Task: estimate the LDA result for monoclinic GaIn4P5 (Cm) (+3% isotropic strain within the (010) plane) (remark: doubtful: the gap is so narrow that the bands may be inverted).
Answer: mean electron effective mass 0.04 m_e